Calculated properties

Crystal; Space group; Method; Result
HgC4N2H4Br2; Imma, #74; r2SCAN+rVV10; "electron effective mass mn* (density of states) 5.2 m_e; Nc at 300 K 2.9e+20 cm⁻³; energy separation to the next conduction band 0.31 eV; effective hole mass 0.97 m_e; valence band DOS mass 2.4 m_e; effective DOS Nv (T = 300 K) 9.6e+19 cm⁻³"
Cs2AgYF6; Fm-3m, #225; DFT-r2SCAN; "electron effective mass mn* (density of states) 0.54 m_e; Nc at 300 K 1e+19 cm⁻³; energy separation to the next conduction band 2.23 eV; effective hole mass 4.4 m_e; valence band DOS mass 21 m_e; effective DOS Nv (T = 300 K) 2.5e+21 cm⁻³"
Sr3VSi2O8; P-3m1, #164; r2SCAN+U; "electron effective mass mn* (density of states) 0.45 m_e; Nc at 300 K 7.7e+18 cm⁻³; energy separation to the next conduction band of the same spin 0.76 eV; effective hole mass 7.4 m_e; valence band DOS mass 9.4 m_e; effective DOS Nv (T = 300 K) 7.3e+20 cm⁻³"
RbMn5S8; P1, #1; DFT-r2SCAN; "electron effective mass mn* (density of states) 2.2 m_e; Nc at 300 K 8.4e+19 cm⁻³; energy separation to the next conduction band of the same spin 0.22 eV; energy of the opposite-spin conduction band minimum above the CBM 0.05 eV; effective hole mass 1.8 m_e; valence band DOS mass 2.1 m_e"
RbKAu2F8; I-4, #82; DFT-r2SCAN; "electron effective mass mn* (density of states) 9.0 m_e; Nc at 300 K 6.7e+20 cm⁻³; energy separation to the next conduction band 0.06 eV; effective hole mass 26 m_e; valence band DOS mass 31 m_e; effective DOS Nv (T = 300 K) 4.3e+21 cm⁻³"
BaCa2SbAs; P4mm, #99; r2SCAN+rVV10; "electron effective mass mn* (density of states) 0.62 m_e; Nc at 300 K 1.2e+19 cm⁻³; energy separation to the next conduction band 0.15 eV; effective hole mass 1.6 m_e; valence band DOS mass 2.4 m_e; effective DOS Nv (T = 300 K) 9.6e+19 cm⁻³"
MgHfWO6; P42nm; DFT-r2SCAN; "electron effective mass mn* (density of states) 5.3 m_e; Nc at 300 K 3.1e+20 cm⁻³; energy separation to the next conduction band 0.09 eV; effective hole mass 2.1 m_e; valence band DOS mass 2.1 m_e; effective DOS Nv (T = 300 K) 7.8e+19 cm⁻³"
KTmCdBr6; P-31c, #163; r2SCAN+rVV10; "electron effective mass mn* (density of states) 0.86 m_e; Nc at 300 K 2e+19 cm⁻³; energy separation to the next conduction band 0.00 eV; effective hole mass 5.3 m_e; valence band DOS mass 11 m_e; effective DOS Nv (T = 300 K) 9.1e+20 cm⁻³"